When W_{Nb} (next to 2 Au and 12 Nb) in tetragonal Nb3Au2 (No. 139) (dopant: W, 6.67%) is calculated with GGA-PBEsol, the density of states within about 0.4 eV of the Fermi level is 0.627 states/eV per atom. We ran MGGAC on neutral V_{Ti} in cubic Ti6Ru7Al16 (No. 225) (29 atoms/cell) and found that its density of states within about 0.4 eV of the Fermi level is 0.502 states/eV per atom. We ran r²SCAN on neutral V_{Zr} in cubic ZrCu4Zn (No. 216) (24 atoms/cell) and found that its density of states within about 0.4 eV of the Fermi level is 0.467 states/eV per atom. When Cd_{Au} in monoclinic LaAu2ZnAl2 (No. 12) (1-in-8 replacement) is calculated with HSE06, the density of states within about 0.4 eV of the Fermi level is 0.370 states/eV per atom. We ran HSE06 on neutral v_{V} (site 2 of 7) in orthorhombic V15Co (No. 65) (32 atoms/cell) and found that its density of states within about 0.4 eV of the Fermi level is 1.076 states/eV per atom. We ran r2SCAN+SOC on Pb_{Sb} in cubic Ni3Sb (No. 223) (1-in-8 replacement) and found that its density of states within about 0.4 eV of the Fermi level is 1.152 states/eV per atom. We ran r2SCAN+SOC on C_{B} in tetragonal W3B2 (No. 127) (1-in-12 replacement) and found that its density of states within about 0.4 eV of the Fermi level is 0.416 states/eV per atom. We ran SCAN+rVV10 on Y4SnBi2 (I-42d) and found that its density of states within about 0.4 eV of the Fermi level is 0.850 states/eV per atom. When monoclinic In3Se (No. 12) is calculated with BLYP, the density of states within about 0.4 eV of the Fermi level is 0.374 states/eV per atom. When Ga_{Mg} in orthorhombic MgCu2O3 (No. 59) (1-in-8 replacement) is calculated with HSE06 (remark: doubtful: the cells may differ in a second way, such as a distortion that only some of them made, so their differences needn't come from the stated change), the density of states within about 0.4 eV of the Fermi level is 0.215 states/eV per atom. When Ag_{Rh} (11-fold site) in hexagonal ScRh6P4 (No. 174) (1-in-18 replacement) is calculated with HSE06, the density of states within about 0.4 eV of the Fermi level is 0.300 states/eV per atom. We ran GGA-PBEsol on a neutral W vacancy in TaWMo5 (I4mm) (35-atom cell) and found that its density of states within about 0.4 eV of the Fermi level is 0.609 states/eV per atom. We ran HSE06 on tetragonal Zr3MoRh2 (No. 123) and found that its density of states within about 0.4 eV of the Fermi level is 0.484 states/eV per atom. When neutral v_{Hf} (site 2 of 4) in triclinic VHf4TaC6 (No. 1) (36 atoms/cell) is calculated with r²SCAN, the density of states within about 0.4 eV of the Fermi level is 0.236 states/eV per atom. We ran GGA-PBEsol on Pb_{W} in D019 WIr3 (1-in-6 replacement) and found that its density of states within about 0.4 eV of the Fermi level is 0.488 states/eV per atom. When Sr2AuGa4Ge3 (P-4m2) is calculated with r2SCAN+SOC, the density of states within about 0.4 eV of the Fermi level is 0.287 states/eV per atom.